DFT results

We ran r2SCAN+rVV10 on La₂CrN₄ (P2₁/m) and found that its formation energy is -1.35 eV per atom.